{"compound": "Tl2Ag2AsCl(100) slab", "space_group": "#31", "system": "9.2 Å thick film", "method": "PBE", "calculated band gap [eV]": 0.55}
{"compound": "In2La6CO", "space_group": "#123", "system": "Cl incorporated on the O sublattice, 1 out of 4", "method": "r²SCAN", "remark": "doubtful: it includes the strain energy of another functional's geometry", "substitution energy [eV]": 3.07}
{"compound": "α-PtO2", "space_group": "#164", "system": "two-dimensional structure, 2L", "method": "r²SCAN", "electron affinity [eV]": 5.46}
{"compound": "Al2PSb", "space_group": "R3m", "system": "(11-20) surface, 18.5 Å film", "method": "PBEsol", "electron affinity [eV]": 4.44}
{"compound": "L10 PtPd", "method": "PBE", "Drude plasma energy (mean over directions) [eV]": 7.369, "Drude plasma energy (in the basal plane) [eV]": 7.510, "Drude plasma energy (along c) [eV]": 7.080, "resistivity times mean free path, ρλ (mean over directions) [10⁻¹⁶ Ω m²]": 4.267, "resistivity times mean free path, ρλ (in the basal plane) [10⁻¹⁶ Ω m²]": 4.159, "resistivity times mean free path, ρλ (along c) [10⁻¹⁶ Ω m²]": 4.501}
{"compound": "cesium gold copper oxide (Cs6AuCuO2)", "space_group": "#187", "system": "neutral O vacancy, supercell of 30 atoms", "method": "HSE06", "calculated widest gap near the Fermi level [eV]": 1.702, "calculated gap between filled and empty levels [eV]": 0.434, "net spin moment of the cell [μB]": 2, "largest spin moment on one atom [μB]": 0.049}
{"compound": "ordered CdSe0.25Te0.75", "space_group": "#156", "system": "Sb incorporated on the Te sublattice (site 2 of 3), Sb doping level: 8.33%", "method": "PBE", "remark": "doubtful: the moment doesn't fit the electron count, so bands are partly filled on this k-mesh", "net spin moment of the cell [μB]": 0.556, "largest spin moment on one atom [μB]": 0.103}
{"compound": "zinc-blende GaAs", "space_group": "F-43m", "system": "(110) surface, 10.1 Å film", "method": "HSE06@PBE", "electron affinity [eV]": 3.89, "experiment": "electron affinity 4.07 eV (single crystal, (110) face, photoelectric threshold minus gap)"}